Calculated properties

Task: estimate the PBEsol result for ordered HgS0.25Te0.75 in Cm.
Answer: shear modulus (Hill average) 13.09 GPa, Young's modulus (Hill average) 35.71 GPa, highest zone-centre vibration of the computed cell 225.7 cm⁻¹, Poisson's ratio (Hill average) 0.364, longitudinal speed of sound in a polycrystal 2.793 km/s and transverse speed of sound in a polycrystal 1.290 km/s

Task: estimate the HSE06 result for WAg2Cu in Pmmm.
Answer: formation energy 0.70 eV/atom

Task: estimate the PBEsol result for Rb2HOBr in P2_1/m (-1% strain applied along the [001] axis).
Answer: volume 25.5 Å³/atom

Task: estimate the HSE03+SOC result for BaSr in P-3m1.
Answer: volume 62.2 Å³/atom